Simulation summary

GaMe3 adsorbed on amorphous Si3N4 with 4.3 NH2 and 4.3 NH per nm², coverage 0.86 per nm², intact
functional: r2SCAN+rVV10
remark: one small patch, and a learned potential made the glass; the surface is metastable, as it has a lower form
shortest Ga(adsorbate)-N(surface) bond length: 2.15 Å
largest Ga-C bond length change, adsorbed minus free molecule: 0.032 Å